r²SCAN predicts that the Y-Ga compound YGa5 in #65 has a plasma frequency of 6.43 eV, a rms Fermi velocity of 9.00 ×10⁵ m/s, a resistivity times mean free path of 12.0 ×10⁻¹⁶ Ω m², a lowest plasma frequency of 5.37 eV, a highest plasma frequency of 6.96 eV and a resistivity times mean free path along best axis of 10.4 ×10⁻¹⁶ Ω m².